DFT results

formula & system & theory & remark & result \\
\hline
Co(CH3C(O)CC(CH3)O)(acac)2 adsorbed on Co/Si-terminated CoSi2(110) & acac: acetylacetonate & rev-vdW-DF2 & some starts fell apart, so it may be short-lived & net adsorbate charge (Bader partitioning of the electron density) -3.54 e; adsorption-induced work function shift Δφ for a surface area of 1.62 nm² per adsorbate -1.23 eV; wavenumber of the stiffest harmonic adsorbate mode 3111 cm-1 \\
Ru(CO)5 adsorbed on Ru(0001) precovered with 10.1 O per nm² & 1.59 nm² cell & rev-vdW-DF2 & an adsorbed state may be short-lived & net adsorbate charge (Bader partitioning of the electron density) 0.05 e; adsorption-induced work function change -0.38 eV; wavenumber of the stiffest harmonic adsorbate mode 2086 cm-1 \\